{"formula": "freestanding (100)-oriented ZrO2 thin film 6 cation layers thick, cut from the ferroelectric orthorhombic Pca2_1 phase", "case": "polar axis [001], bare (1×2) slab, 2 Lu on Zr sites and 1 oxygen vacancy per 51 Å², dopants in the 2nd cation layer", "xc": "r²SCAN on r²SCAN+rVV10 geometries", "remark": "the same calculation in r2SCAN+rVV10 missed its lab check; the doped film is only metastable; the doped film is only metastable with the dopants in the middle; includes a rearrangement of a face with the dopants in the middle", "segregation energy of Lu from the film's middle, negative if favorable [eV per Lu]": -0.077}